{"compound": "Hf₇SiO₁₆", "space_group": "P1", "system": "(101) slab", "method": "DFT-r2SCAN", "surface energy [J/m2]": 1.3}
{"compound": "Ca3Zr2O7", "space_group": "Cmc21", "system": "(010) surface", "method": "DFT-r2SCAN", "surface energy [J/m2]": 1.2}
{"compound": "K₂Zn₃Se₄", "space_group": "Ibam", "system": "(011) slab", "method": "r2SCAN+rVV10", "surface energy [J/m2]": 0.5}
{"compound": "Li₂SnTeO₆", "space_group": "Pnn2", "system": "(112) slab", "method": "DFT-r2SCAN", "remark": "may be polar", "surface energy [J/m2]": 1.3}